Computed values

CdGe2O5 (P-1) | r²SCAN | formation energy per atom: -1.7 eV atom⁻¹
Ruddlesden–Popper O7Sr3Ti2 | PBEsol | formation energy per atom: -3.2 eV atom⁻¹
Tm2MoO6 (C2/c) | HSE06 | formation energy per atom: -3.0 eV atom⁻¹
AsInSeZn (R3m) | r²SCAN | formation energy per atom: -0.6 eV atom⁻¹
Sr2Al2O5 (Ima2) | r2SCAN+rVV10 | formation energy per atom: -3.3 eV atom⁻¹
CaGd2Te4 (C2/m) | r2SCAN+rVV10 | formation energy per atom: -1.7 eV atom⁻¹
S2Sc5Se5 (C2/m) | r²SCAN | formation energy per atom: -2.0 eV atom⁻¹
Mn7Pt9 (I4/mmm) | r²SCAN | formation energy per atom: -0.7 eV atom⁻¹
NaNb5Se8 (C2/m) | r²SCAN | formation energy per atom: -1.0 eV atom⁻¹
Y3AlS6 (Pnnm) | r²SCAN | formation energy per atom: -2.1 eV atom⁻¹
HfSeTa (P4/nmm) | r2SCAN+rVV10 | formation energy per atom: -0.9 eV atom⁻¹
AsFe2 (P4/nmm) | r²SCAN | formation energy per atom: 0.0 eV atom⁻¹
Al3Ni4Ta (R-3m) | r2SCAN+rVV10 | formation energy per atom: -0.5 eV atom⁻¹
N3Sc3Zr (I-43m) | r²SCAN | formation energy per atom: -1.8 eV atom⁻¹
Nb2O17Zr6 (C2) | r2SCANh | formation energy per atom: -3.5 eV atom⁻¹
C2TaZr (R-3m) | PBEsol | formation energy per atom: -0.8 eV atom⁻¹
GeSi3 (I-42d) | r²SCAN | formation energy per atom: 0.0 eV atom⁻¹
Ca3MnNiO6 (R-3c) | r²SCAN | formation energy per atom: -2.6 eV atom⁻¹
BPt6 (C2/c) | r²SCAN | formation energy per atom: -0.1 eV atom⁻¹
Mg2RaSb2 (P-3m1) | optB86b-vdW | formation energy per atom: -0.8 eV atom⁻¹
AgS2Sb (Pnma) | HSE06+D3 | formation energy per atom: -0.2 eV atom⁻¹; vs measured: AgS2Sb (phase not stated): formation enthalpy = -103 kJ/mol (298 K, EMF)
Hf2O6Ti (P42/mnm) | r²SCAN | formation energy per atom: -3.6 eV atom⁻¹
CaTe4Zn3 (I-42m) | HSE06 | formation energy per atom: -0.8 eV atom⁻¹
SrCu3O4 (Cmmm) | r2SCAN+U | formation energy per atom: -1.4 eV atom⁻¹
In2Se4Te (I4/m) | r2SCAN+rVV10 | formation energy per atom: -0.5 eV atom⁻¹
Mn2O4Sn (P4322) | r2SCAN+U | formation energy per atom: -2.0 eV atom⁻¹
HfAu (P4/nmm) | PBEsol | formation energy per atom: -0.6 eV atom⁻¹
CsPd2Sb (P63/mmc) | r2SCAN+rVV10 | formation energy per atom: -0.4 eV atom⁻¹
AsBeNa (P63/mmc) | HSE06 | formation energy per atom: -0.5 eV atom⁻¹
AuPd4 (Immm) | r²SCAN | formation energy per atom: 0.0 eV atom⁻¹
CdMgSeTe (R3m) | r²SCAN | formation energy per atom: -1.0 eV atom⁻¹
Pd3Te8 (R-3) | r2SCAN+rVV10 | formation energy per atom: -0.3 eV atom⁻¹